When C₁₄H₁₈Br₂HgN₂ (space group P1̄) is calculated with r2SCAN with spin–orbit coupling, the electronic band gap at the r2SCAN+SOC level is 3.66 eV.

When Tl₄CaCd₃F₁₂ (space group Im3̄m) is calculated with r2SCAN meta-GGA, the per-atom electron population of the occupied Tl(6s) states is 1.9, the occupied Tl 6s band center relative to the valence band maximum is -2.19 eV, the per-atom electron population of the occupied Tl(6p) states is 0.4, the occupied Tl 6p band center relative to the valence band maximum is -2.46 eV, the per-atom electron population of the occupied Cd(4d) states is 9.9 and the occupied Cd 4d band center relative to the valence band maximum is -5.13 eV.

We ran r2SCAN meta-GGA on LaNi₄Zn (space group Cmmm) and found that its incompressibility is 134 GPa.

We ran r2SCAN+rVV10 on POF (space group Pna21) and found that its mean atomic volume is 15.8 Å^3/atom.

When Ca₃Ga₃Ge₂ (space group Cmcm) is calculated with r2SCAN meta-GGA, the distance between nearest gallium atoms is 2.37 Å, the first-neighbor distance r(Ga–Ge) is 2.46 Å, the first-neighbor distance r(Ca–Ga) is 3.04 Å and the first-neighbor distance r(Ca–Ge) is 3.09 Å.

We ran r2SCAN+rVV10 on Na₃Tl₃HgCl₈ (space group R3̄m) and found that its heat of formation is -1.48 eV/atom.

When PaPd₆Cu (space group P4/mmm) is calculated with r2SCAN meta-GGA, the ħω_p is 3.47 eV, the root-mean-square Fermi velocity is 5.16 ×10⁵ m/s, the electrical resistivity times electron MFP is 23.2 ×10⁻¹⁶ Ω m², the plasma frequency along the direction where it is lowest is 3.27 eV, the largest intraband plasma frequency is 3.57 eV and the ρλ product along the best axis is 22.0 ×10⁻¹⁶ Ω m².

We ran r2SCAN meta-GGA on Na3InF6 (space group R-3) and found that its conduction-band density-of-states effective mass is 0.62 mₑ, its NC (300 K) is 1.2e+19 cm⁻³, its energy separation to the next conduction band is 4.70 eV, its effective mass (holes) is 18 mₑ, its density of states effective mass of holes is 28 mₑ and its effective density of states for holes at T = 300 K is 3.8e+21 cm⁻³.